[r2SCAN meta-GGA] Er5Si3/Si(001) interface, with In segregated at the interface: γ_int = 0.53 J/m2
[r2SCAN meta-GGA] VNi3 on H-terminated diamond(110): γ_int = 1.83 J/m2